{"formula": "tetragonal Pt3PdLi4H4", "sg": "P4mm", "xc": "vdW-DF-cx", "formation energy [eV per atom]": -0.40}
{"formula": "hexagonal InErO3", "xc": "r2SCAN", "lattice thermal conductivity in its best direction at 300 K by the Boltzmann equation in r2SCAN [W/(m K)]": 11.58, "free path beyond which half of the heat is carried at 300 K by the Boltzmann equation in r2SCAN [nm]": 127.5, "mean lattice thermal conductivity with one isotope of each element at 300 K by the Boltzmann equation in r2SCAN [W/(m K)]": 10.63, "share of the heat-carrying phonons' scattering that is by four-phonon collisions at 300 K by the Boltzmann equation in r2SCAN [%]": 4}
{"formula": "RbSbTe2", "sg": "Fd-3m", "xc": "r2SCAN+rVV10", "magnetic moment [μB per atom]": 0.00}
{"formula": "CoP3", "sg": "Im-3", "experimental value": "formation enthalpy = -204.7 kJ/mol (298 K, relative to white phosphorus)", "xc": "r2SCAN", "formation energy [eV per atom]": -0.51}
{"formula": "Ba2Mg3SiAs2", "sg": "P63/mmc", "xc": "r2SCAN+rVV10", "density [g/cm³]": 3.88, "energy above competing phases [meV/atom]": 48, "cohesive energy [eV/atom]": 3.46}
{"formula": "PbSnW2O8", "sg": "P1", "xc": "r2SCAN+rVV10", "change of the mean refractive index with pressure [10⁻³ per GPa]": 27.03, "largest acousto-optic figure of merit for longitudinal sound [10⁻¹⁵ s³/kg]": 86.9, "largest Brillouin figure n⁷p²/ρv [10⁻⁹ m² s/kg]": 1165.7}
{"formula": "rock salt magnesium selenide", "experimental value": "density = 4.21 g/cm³ (rock salt)", "xc": "PBEsol", "density [g/cm³]": 4.24}
{"formula": "CaMg2Ag", "sg": "Cmcm", "xc": "PBEsol", "volume [Å³ per atom]": 24.1}